r²SCAN predicts that Sr6ZnOs2O12 (C2/m) has a size of the spin moment per osmium atom with spin-orbit interaction included of 1.12 μB.
HSE predicts that Rb2TlPaF8 (I-4m2) has a calculated smallest valence-to-conduction band separation at the same k-point of 4.93 eV, a bandgap calculated with spin–orbit coupling (SOC) of 4.69 eV and a calculated min. direct gap (incl. SOC) of 4.72 eV.